crystal	system	theory	remark	d_avg of the bonds involved in the stretching mode [Å]
m-HfO2(-111) surface without adsorbates	band of the Hf-F stretch of F bonded to Hf and Mo (mixed with the Hf-F stretch of F bonded to two Hf; the 3rd highest in wavenumber of 3 such; one mode per cell) at the reacting site after the step MoF6 → MoF5* + F*, 1.3 nm² supercell	PBEsol	other bonds also changed, which the equation doesn't show; the product may have lower forms	2.083